| compound | symmetry | system | theory | remark | base-10 logarithm of the number of vacancies per host atom needed to bind half of the chlorine atoms at 100 °C | base-10 logarithm of the number of vacancies per host atom needed to bind half of the chlorine atoms at 400 °C | base-10 logarithm of the number of vacancies per host atom needed to bind half of the chlorine atoms at 800 °C |
|---|---|---|---|---|---|---|---|
| TiSi$_2$ | Cmcm, orthorhombic | Cl bound to the Si vacancy, lowest-energy Si site | PBEsol on rescaled r2SCAN geometries | not checked against measurements; includes the vacancy's move to another kind of site | -61.6 | -34.6 | -22.1 |
| Ag | Fm-3m, cubic | bound vacancy–chlorine pair | r2SCAN+rVV10 on rescaled r2SCAN geometries | not checked against measurements | -43.2 | -24.3 | -15.6 |
| Ta$_2$C | P-3m1, trigonal | Cl bound to the Ta vacancy | r2SCAN | not checked against measurements; the lowest interstitial has a host atom off its site, which may take a high barrier to reach; in the undisturbed crystal it would dissolve less, bind to vacancies more strongly and perhaps move faster | -80.4 | -44.3 | -27.6 |
| HfB$_2$ | P6/mmm, hexagonal | Cl bound to the B vacancy | r2SCAN | not checked against measurements | -83.5 | -46.6 | -29.5 |